Task: estimate the DFT-PBEsol result for AgCo in P-6m2, hexagonal (under uniaxial strain of -2.4% in the [11-20] direction).
Answer: magnetic moment per atom 0.84 μ_B/atom